First-principles data

Formula	Space group	Case	Method	Remark	Result
Ga2Ca3O6	R-3c, rhombohedral	-	SevenNet-0+D3(BJ) (machine-learned potential)	-	elastic stiffness c44 23.24 GPa; νH 0.392
Sn2Ni	I4/mcm, tetragonal	-	MACE-MPA-0 (machine-learned potential)	-	elastic stiffness c44 23.34 GPa; νH 0.339; isotropic aggregate VP 3.998 km/s; vt (polycrystal) 1.974 km/s; elastic-constant Debye temperature TD 245.5 K
Hf4Sb2AsP	P-3m1	-	SevenNet-0 (machine-learned potential)	-	elastic stiffness c44 56.08 GPa; νH 0.377; isotropic aggregate VP 3.737 km/s; vt (polycrystal) 1.660 km/s; elastic-constant Debye temperature TD 201.4 K
Co4TaSi5	P4/mmm, tetragonal	-	PET-OMat-S (machine-learned potential)	-	elastic stiffness c44 67.42 GPa; νH 0.419; isotropic aggregate VP 5.545 km/s; vt (polycrystal) 2.070 km/s; elastic-constant Debye temperature TD 307.9 K
InGaSb2	P3m1	-	LDA	-	elastic stiffness c44 20.74 GPa; νH 0.283; empirically estimated Vickers hardness 3.798 GPa; isotropic aggregate VP 3.812 km/s; vt (polycrystal) 2.096 km/s; elastic-constant Debye temperature TD 221.3 K
CoPd2Re	I4/mmm, tetragonal	-	PET-OMat-S (machine-learned potential)	-	elastic stiffness c44 137.8 GPa; νH 0.301; isotropic aggregate VP 5.101 km/s; vt (polycrystal) 2.719 km/s; elastic-constant Debye temperature TD 376.7 K
Bi2Sr4Se	I4/mmm, tetragonal	-	MACE-MPA-0 (machine-learned potential)	-	elastic stiffness c44 1.77 GPa; νH 0.348
WSi4C5	R3m, rhombohedral	-	MACE-MPA-0 (machine-learned potential)	-	elastic stiffness c44 110.9 GPa; νH 0.241; isotropic aggregate VP 8.396 km/s; vt (polycrystal) 4.906 km/s; elastic-constant Debye temperature TD 730.1 K
Mo3Cr4Nb2	P-3m1, trigonal	-	SevenNet-0 (machine-learned potential)	-	elastic stiffness c44 37.88 GPa; νH 0.462; isotropic aggregate VP 5.431 km/s; vt (polycrystal) 1.451 km/s; elastic-constant Debye temperature TD 202.3 K
ZnAuNi2	P4/mmm, tetragonal	-	PET-OMat-S (machine-learned potential)	-	elastic stiffness c44 90.26 GPa; νH 0.359; isotropic aggregate VP 4.275 km/s; vt (polycrystal) 2.002 km/s; elastic-constant Debye temperature TD 283.6 K
Lu3O4Br	P4/mmm, tetragonal	-	r2SCAN	doubtful: the cell is unstable against strain in DFT	elastic stiffness c44 3.24 GPa; νH 0.324
Hf4ZrS6Se4	P3m1	-	PET-OMat-S+D3(BJ) (machine-learned potential)	-	elastic stiffness c44 15.00 GPa; νH 0.219
Sr2CoGe	R3m	on the lattice of Sr2IrGe	r2SCAN	doubtful: differences from other cells or methods may come from unequal k-meshes, smearings or other settings	elastic stiffness c44 3.99 GPa
Pd13Ti3	P-6m2, hexagonal	-	MACE-MPA-0 (machine-learned potential)	-	elastic stiffness c44 46.84 GPa; νH 0.335; isotropic aggregate VP 4.963 km/s; vt (polycrystal) 2.471 km/s; elastic-constant Debye temperature TD 332.9 K
Pt4Fe3Si	I4/mmm, tetragonal	-	PET-OMat-S (machine-learned potential)	-	elastic stiffness c44 74.23 GPa; νH 0.333; isotropic aggregate VP 4.202 km/s; vt (polycrystal) 2.104 km/s; elastic-constant Debye temperature TD 292.0 K
Cu4TeSe5	I4/m	-	MACE-MPA-0 (machine-learned potential)	-	elastic stiffness c44 21.03 GPa; νH 0.341; isotropic aggregate VP 4.059 km/s; vt (polycrystal) 1.994 km/s; elastic-constant Debye temperature TD 249.9 K